1. aqueous SiH2(OH)-Si(OH)3, before any attack on the bond shown by the dash: ωB97M-V/SMD//B3LYP-D4 WBI(Si–Si_leaving) 0.88, IAO partial charge of the central Si 0.78 e, leaving-silicon IAO charge 1.54 e, highest occupied MO energy -10.023 eV, LUMO energy level (E_LUMO, potentially a diffuse state) 0.666 eV
2. reaction Mo(N(CH3)2)4* → Mo(N(CH3)2)3* + N(CH3)2* on Mo(110) precovered with 9.1 NH per nm², 1.75 nm² cell: optB88-vdW//rev-vdW-DF2 (remark: the same calculation in rev-vdW-DF2 missed its lab check on clean surfaces' barriers; the barrier may be too high, as the path starts above the reactants' lowest state; the layer rearranges into a higher form than its reference, and a lower one may exist) TS energy vs. gas-phase reactant -0.61 eV, transition-state destabilisation relative to the clean surface, both energies referenced to the gas (positive = less stable) 3.32 eV
3. gas-phase reaction SnFCl3 → SnCl3 + F: a collision-limit estimate on ωB97M-V//PBE0-D3(BJ) (remark: not checked against measurements) log10 of an upper bound on the high-pressure rate constant in s⁻¹ at 200 °C -32.4, log10 of an upper bound on the high-pressure rate constant in s⁻¹ at 300 °C -23.7, log10 of an upper bound on the high-pressure rate constant in s⁻¹ at 400 °C -17.6
4. [Y(C₂H₃O₂)(H₂O)₆]²⁺ in aqueous solution, dodecahedral, singlet, ligand bound by 2 carboxyl O; ligand, in any protonation state: acetate: ωB97M-V/SMD//B3LYP-D4 with no outer waters lowest Y–O(carboxyl) Wiberg bond index 0.31, WBI_max for Y–O(carboxyl) 0.34, WBI_min(Y–OH2) 0.30, maximum Y–OH₂ Wiberg bond index 0.33
5. Me-amd adsorbed on Ru(0001), Me-amd: N,N'-dimethylacetamidinate: r2SCAN+rVV10//rev-vdW-DF2 (remark: the same calculation in rev-vdW-DF2 missed its lab check) formation energy referenced to gas-phase CH₄, NH₃ and H₂ 2.86 eV
6. α-quartz SiO2 (space group P3221), Cu on Si's site, charge 0, spin 3/2, about C2 symmetry, nucleus: Cu with 4 O at 1.78 to 1.79 Å, part of the defect and with the most spin: r2SCAN on HSE06 geometries (remark: transition-metal guests' couplings missed their lab check; the orbital term is left out, and may be large) anisotropic part (A∥ − A_iso)/2 of the ⁶³Cu hyperfine interaction 2.67 MHz
7. HF-assisted hydrolysis of the Si–F bond in Si(OH)₂F-F in aqueous solution, 3 further explicit waters, etchant at 1 mol/L, an alternative to the lowest path found, associative path: LC-ωPBE-D3(BJ)/SMD//B3LYP-D4 (remark: this method missed its lab check) activation free energy at 25 °C (largest rise from the reactants or any earlier minimum) 58.7 kJ mol⁻¹
8. short-circuited Ru(0001)/Hf₀.₅Zr₀.₅O₂(111)/Ru(0001) capacitor with a polar Pca2_1 film, 6 cation planes thick, ordered alloy, at -2% biaxial strain, hcp Ru strained to fit the film, abrupt single-domain model, polarization counted from cubic fluorite, at the interface that the polarization points toward: r2SCAN+rVV10 (remark: not checked against measurements) areal density of contacts between oxygen in the film and ruthenium in the electrode 6.9 per nm², shortest O(film)–Ru(electrode) distance 2.04 Å, mean contact distance d(O_film–Ru_electrode) 2.10 Å, areal density of contacts between zirconium in the film and ruthenium in the electrode 18.4 per nm², shortest Zr(film)–Ru(electrode) distance 2.96 Å, mean contact distance d(Zr_film–Ru_electrode) 3.41 Å
9. Ti-doped antipolar orthorhombic Pbca ZrO₂ with 37.5% of the cation sites occupied by Ti, stress-free, one quasi-random Zr20Ti12O64 cell: HSE06 on r2SCAN+rVV10 geometries (remark: not checked against measurements) calculated energy band gap (counting any defect levels) 4.1 eV
10. zinc-blende InP (space group F-43m), Nb on In's site, charge +2: HSE06 (remark: from a small supercell, whose images affect the defect strongly) distance between Nb and its 4 nearest P neighbours 2.41 Å, harmonic niobium–phosphorus stretch constant for the 4 closest phosphorus atoms 8.7 eV/Å²
11. Co(CO)₃(NO)(ads) on clean Co(0001), coverage 1.19 per nm², intact: vdW-DF2 shortest bond length between an N atom of the adsorbate and an Co atom of the surface 1.86 Å
12. Pb₃La₄ (space group I-43d), r2SCAN structure: r2SCAN (remark: its Fermi surface is small, so slight doping could change this greatly; it has a gap, or nearly one, in some functional, so may be no metal) v_F (Fermi-surface average) 3.68 ×10⁵ m/s